Within r2SCAN+rVV10, the etch step (*O)(*Si)(*SiCl)SiCl + HCl(g) → (*Si)(*SiCl)SiCl2···*OH (HCl adding across the Si-O back bond; O inserted in one of its back bonds) on Si(100)-(2×1), with one Cl on each dimer atom (1.18 nm² cell) is found to have a length of the new Si-Cl bond in the product of 2.26 Å and a length of the new O-H bond in the product of 0.99 Å.